Calculated properties

AgLiNa2Te2 (Pmc21) was studied in r2SCAN+rVV10, where its V/N equals 24 Å3/atom.